Calculated properties

Mn3As2(20-1) in No. 12, top layer MnAs, then As by DFT (r2SCAN) -> electron work function 4.63 eV
YHfAu4(110) in No. 123, top layer YHfAu4, then YHfAu4 by DFT (r2SCAN) -> azimuthally averaged tensile surface stress 2.6 N/m
C4H14MnN8O6(121) in No. 2, top layer H, then H, O, H and CHNO2 by r²SCAN+rVV10 -> local moment on the manganese atoms nearest the surface 4.15 μB
rhombohedral lanthanum aluminate in No. 167, Al-on-La antisite (Al_La) by r²SCAN with HSE06 band edges -> number of singly occupied orbitals in the +2 charge state 0.00, number of singly occupied orbitals in the +1 charge state 1, number of singly occupied orbitals in the 0 charge state 0.00, number of singly occupied orbitals in the -1 charge state 1, number of singly occupied orbitals in the -2 charge state 0.00
Ca3Ge4 in P63/m, In on Ge's site, site 6h at 0.37 0.06 0.25 by hybrid DFT (HSE06) -> (0/-) thermodynamic transition level above the valence band edge 0.40 eV, (0/-) thermodynamic transition level below the conduction band edge 0.30 eV
AgMgGaSe3(010) in No. 8, top layer AgMgGaSe3, then AgMgGaSe3, from the bulk band edges by r²SCAN+rVV10 -> electron affinity 4.60 eV
CaAgGe2O6(110) in No. 15, top layer O, then Ca, from the bulk band edges by DFT (r2SCAN) -> electron affinity 5.45 eV
Y2Mo3O12 in Pba2, Co on Mo's site, site 4c at 0.2 0.51 0.09 by r²SCAN with HSE06 band edges (remark: further charges may be stable) -> (+/0) thermodynamic transition level above the valence band edge 1.33 eV, (+/0) thermodynamic transition level below the conduction band edge 3.70 eV, (0/-) thermodynamic transition level above the valence band edge 2.11 eV, (0/-) thermodynamic transition level below the conduction band edge 2.93 eV, (-/2-) thermodynamic transition level above the valence band edge 3.07 eV, (-/2-) thermodynamic transition level below the conduction band edge 1.96 eV